Simulation summary

## Ti3IrSi4 (space group Pm), -2% uniaxial strain along [001]
PBEsol results
unit cell dimension a: 4.917 Å
lattice parameter b: 3.795 Å
unit-cell parameter c: 6.015 Å
ρ_calc: 6.632 g/cm3
average distance from each atom to its closest neighbor: 2.481 Å
shortest Si–neighbor distance in the first coordination shell: 2.433 Å

## K2Ni6O7 (space group P42/mnm)
PBE+U results
unit cell dimension a: 9.357 Å
unit-cell parameter c: 4.173 Å

## monoclinic WHfO5 (space group Pm, no. 6)
PBEsol results
unit cell dimension a: 3.879 Å
lattice parameter b: 3.792 Å
unit-cell parameter c: 6.545 Å
ρ_calc: 7.717 g/cm3
average distance from each atom to its closest neighbor: 1.894 Å
cell angle beta (conventional cell): 98.64 degrees

## rhombohedral Sc3YO6 (space group R3, no. 146), uniaxial strain ∥ [0001]: +1.6%
PBEsol results
unit cell dimension a: 5.467 Å
unit-cell parameter c: 14.68 Å
ρ_calc: 4.193 g/cm3
average distance from each atom to its closest neighbor: 2.099 Å
shortest Y–neighbor distance in the first coordination shell: 2.179 Å
distance from yttrium to the furthest atom in its first coordination sphere: 2.414 Å

## rhombohedral FeRuBi2O6 (space group R3, no. 146)
PBEsol results
unit cell dimension a: 5.619 Å
unit-cell parameter c: 13.29 Å
ρ_calc: 9.194 g/cm3
average distance from each atom to its closest neighbor: 2.069 Å

## monoclinic ordered TiSi0.625Ge0.375 (space group P2/m, no. 10), uniaxial strain ∥ [001]: +1%
PBEsol results
unit cell dimension a: 4.310 Å
lattice parameter b: 3.601 Å
unit-cell parameter c: 15.25 Å
ρ_calc: 5.215 g/cm3
average distance from each atom to its closest neighbor: 2.611 Å
shortest Si–neighbor distance in the first coordination shell: 2.580 Å

## trigonal AlIn2Sb3 (space group P3m1, no. 156), uniaxial strain ∥ [11-20]: +2%
LDA results
unit cell dimension a: 4.467 Å
unit-cell parameter c: 10.87 Å
ρ_calc: 5.425 g/cm3
average distance from each atom to its closest neighbor: 2.707 Å
shortest In–neighbor distance in the first coordination shell: 2.759 Å
distance from indium to the furthest atom in its first coordination sphere: 2.788 Å

## trigonal Ga6N2As3Sb (space group P3m1, no. 156)
LDA results
unit cell dimension a: 3.740 Å
unit-cell parameter c: 18.81 Å
ρ_calc: 5.779 g/cm3
average distance from each atom to its closest neighbor: 2.201 Å